DFT results

With r²SCAN+rVV10, we obtain for V₂Se₉ (110) covered by Mg (0001) (remark: this method failed a lab check: work of separation) an interface separation energy of 1.41 J m⁻².
With r²SCAN+rVV10 with HSE06 band edges, we obtain for MgF₂ (110) with a Bi₂O₂Te (101) overlayer a VBO (film relative to the substrate) of 7.55 eV.
Calculations on Ag₃PSe₄ (010) covered by Ag₂BaSnS₄ (010) with r²SCAN+rVV10 yield an interface separation energy of 0.36 J m⁻², a closest atomic contact across the interface of 2.62 Å and a dipole potential step across the interface of 0.07 eV.
With r²SCAN+rVV10, we obtain for cubic GaN (110) covered by Co₂FeAl (110) (remark: this method failed a lab check: work of separation) an interface separation energy of 2.20 J m⁻².